Zr2TiVSi4 (zirconium titanium vanadium silicide) (Pmm2), under an applied pressure of 6 GPa
functional: LAK
density of states N(E) averaged over approximately E_F ± 0.2 eV: 0.435 states/eV per atom

InPbO2 (P4/mmm)
functional: r2SCAN meta-GGA
density of states N(E) averaged over approximately E_F ± 0.2 eV: 0.276 states/eV per atom
average Fermi velocity: 5.294 10⁵ m/s

MnP-type PdSn
functional: DFT (PBEsol)
density of states N(E) averaged over approximately E_F ± 0.2 eV: 0.234 states/eV per atom

LiMg2 (P63/mmc)
functional: r2SCAN meta-GGA
remark: doubtful
density of states N(E) averaged over approximately E_F ± 0.2 eV: 0.363 states/eV per atom

AlBSb2 (R3m), +0.75% (0001) biaxial strain
functional: r2SCAN meta-GGA
remark: doubtful: the average over energy may be far from the value at the Fermi level itself, and can even change the other way
density of states N(E) averaged over approximately E_F ± 0.2 eV: 0.020 states/eV per atom

ordered Ta3Ge0.5Si0.5 (Pm-3), +1% (001) biaxial strain
functional: DFT-LDA
density of states N(E) averaged over approximately E_F ± 0.2 eV: 1.080 states/eV per atom

Zr-Nb-Ni compound ZrNbNi2 (Pm), -2.4% [010] uniaxial strain
functional: r2SCAN meta-GGA
density of states N(E) averaged over approximately E_F ± 0.2 eV: 1.007 states/eV per atom
average Fermi velocity: 2.169 10⁵ m/s
E(ε) − E(0): 3.486 meV per atom
uniaxial normal stress (compression negative): -2.859 GPa

InAuO (Cmme), at 12 GPa
functional: LAK
density of states N(E) averaged over approximately E_F ± 0.2 eV: 0.109 states/eV per atom

FeTi2S2Se2 (C2/m), under an applied pressure of 10 GPa
functional: GFN1-xTB (tight binding)
remark: doubtful: it relaxed to a cell whose proportions differ from the given one's by over 8%
density of states N(E) averaged over approximately E_F ± 0.2 eV: 1.697 states/eV per atom

VTaC2 (vanadium tantalum carbide) (P4/mmm)
functional: DFT (PBE)
density of states N(E) averaged over approximately E_F ± 0.2 eV: 0.495 states/eV per atom
average Fermi velocity: 5.274 10⁵ m/s

NbWS4 (niobium tungsten sulfide) (P-6m2), +1.6% (0001) biaxial strain, out-of-plane dimension fixed
functional: vdW-DF-C09
density of states N(E) averaged over approximately E_F ± 0.2 eV: 0.449 states/eV per atom
E(ε) − E(0): 8.201 meV per atom
average in-plane stress (σ_xx + σ_yy)/2 (tensile > 0): 4.281 GPa

Ta2O4Te (C2/m), under an applied pressure of 6 GPa
functional: MS2
remark: doubtful
density of states N(E) averaged over approximately E_F ± 0.2 eV: 0.093 states/eV per atom

Nb2CN (R-3m)
functional: DFT (PBEsol)
density of states N(E) averaged over approximately E_F ± 0.2 eV: 0.314 states/eV per atom
average Fermi velocity: 7.193 10⁵ m/s

Mn-Pt compound MnPt (Pm-3m)
functional: DFT (PBEsol)
remark: not the ground state
density of states N(E) averaged over approximately E_F ± 0.2 eV: 0.615 states/eV per atom
average Fermi velocity: 5.615 10⁵ m/s
near-E_F spin polarization: -41.38 %
largest on-site spin moment: 3.828 Bohr magnetons
measured: MnPt (P4/mmm): ordered moment 4.3 μB (for Mn, atomically ordered)

ordered Ga0.5Al0.5Sb (Cm), +2.25% [100]/[010] shear strain
functional: PBE+D3(BJ)
density of states N(E) averaged over approximately E_F ± 0.2 eV: 0.393 states/eV per atom
average Fermi velocity: 9.108 10⁵ m/s

tetragonal perovskite SrRuO3 (I4/mcm), +3% [110] uniaxial strain
functional: r2SCAN meta-GGA
density of states N(E) averaged over approximately E_F ± 0.2 eV: 0.290 states/eV per atom
near-E_F spin polarization: -81.18 %
largest on-site spin moment: 1.478 Bohr magnetons
measured: unstrained SrRuO3 (perovskite, Pnma): ordered moment 1.4 μB (for Ru, neutron diffraction)

Ti2V2Si3Pd (Pm)
functional: r2SCAN meta-GGA
density of states N(E) averaged over approximately E_F ± 0.2 eV: 0.688 states/eV per atom

Li2NbSe2 (lithium niobium selenide) (P-4m2), in the Li2CrSe2 lattice
functional: DFT (PBEsol)
density of states N(E) averaged over approximately E_F ± 0.2 eV: 1.046 states/eV per atom

Ta5VC4 (tantalum vanadium carbide) (P-3m1)
functional: PBE+SOC
density of states N(E) averaged over approximately E_F ± 0.2 eV: 0.616 states/eV per atom

face-centered cubic Pt
functional: DFT (PBEsol)
density of states N(E) averaged over approximately E_F ± 0.2 eV: 1.798 states/eV per atom
average Fermi velocity: 4.247 10⁵ m/s
VRH shear modulus G: 65.59 GPa
polycrystalline Young's modulus (Hill): 182.7 GPa
C11: 351.1 GPa
C12: 251.4 GPa
measured: shear modulus 60.8 GPa (fcc (A1)), Young's modulus 168 GPa (isotropic), C11 346.7 GPa (cubic, single crystal), C12 250.7 GPa (cubic, single crystal)

InVO2S2 (Cmmm)
functional: AM05
density of states N(E) averaged over approximately E_F ± 0.2 eV: 0.316 states/eV per atom

NiAs-type RhBi (P63/mmc)
functional: DFT-LDA
density of states N(E) averaged over approximately E_F ± 0.2 eV: 0.576 states/eV per atom
average Fermi velocity: 7.004 10⁵ m/s

Ni-In-Sn compound Ni5In4Sn (Cm), in the Cu5In4Sn lattice
functional: DFT-LDA
density of states N(E) averaged over approximately E_F ± 0.2 eV: 0.773 states/eV per atom

ReTe2 (rhenium telluride) (R3m)
functional: DFT (PBE)
density of states N(E) averaged over approximately E_F ± 0.2 eV: 0.843 states/eV per atom
average Fermi velocity: 2.417 10⁵ m/s